DFT results

O vacancy with added H near the interface of nitrided SiO2 on the polar faces of 4H-SiC, 0.9 Å into the amorphous SiO2 from interface 1, the Si face, (0001), of 4H-SiC against nitrided SiO2 by HISS (remark: one site in one model; shallow levels aren't counted; probably a metastable form) -> q(EF = E_VBM), 4H-SiC 3 e, q at EF = E_CBM (4H-SiC) -1 e